Calculated properties

Within PBE, a (010) slab of NbW2Mo2 (Fmmm) (4.5-Å-thick slab) is found to have a work function of 4.44 eV.